DFT results

Calculations on Zr2Ni2ZnGe (space group Amm2) with MACE-MPA-0 (machine-learned potential) yield a bulk modulus B_0 of 129 GPa.

Calculations on Sr2Mn2ZnBi3 (space group I4mm) with SevenNet-0 (machine-learned potential) yield a bulk modulus B_0 of 34 GPa.

With PBEsol, we obtain for HfZr5N6 (space group C2/m) a bulk modulus B_0 of 272 GPa.

Calculations on TiCl2 (space group Fm-3m) with PBEsol yield a bulk modulus B_0 of 66 GPa.

Calculations on AlP (space group P-6m2) with GFN1-xTB (tight binding) yield a bulk modulus B_0 of 79 GPa. Experiment gives AlP (F-43m) a bulk modulus of 95 GPa.

With PBE, we obtain for rock-salt LiBr (space group Fm-3m) a bulk modulus B_0 of 26 GPa. As measured, it has a bulk modulus of 23.8 GPa (NaCl structure, 298 K, adiabatic).

Calculations on CdZnTe2 (space group P3m1) with MACE-MPA-0 (machine-learned potential) yield a bulk modulus B_0 of 39 GPa.

Calculations on C15 CaPt2 (space group Fd-3m) with PBE yield a bulk modulus B_0 of 134 GPa.

Calculations on Ti3Si3N8 (space group R-3m) with PET-OMat-S+D3(BJ) (machine-learned potential) yield a bulk modulus B_0 of 249 GPa.

Calculations on Zn4TeO7 (space group F-43m) with LDA yield a bulk modulus B_0 of 154 GPa.

Calculations on RuIrNiAl3 (space group P4mm) with MACE-MPA-0 (machine-learned potential) yield a bulk modulus B_0 of 198 GPa.

Calculations on TiFeTe (space group F-43m) with MACE-MPA-0 (machine-learned potential) yield a bulk modulus B_0 of 186 GPa.

Calculations on HfTiTaN3 (space group P3m1) with SevenNet-l3i5 (machine-learned potential) yield a bulk modulus B_0 of 271 GPa.

Calculations on Ru2Pt2GeSi3 (space group Pm) with PET-OMat-S (machine-learned potential) yield a bulk modulus B_0 of 188 GPa.

With MACE-MPA-0 (machine-learned potential), we obtain for Ni2AuSn (space group Fm-3m) a bulk modulus B_0 of 157 GPa.

With SevenNet-0 (machine-learned potential), we obtain for CoAu2Cu (space group C2/m) a bulk modulus B_0 of 138 GPa.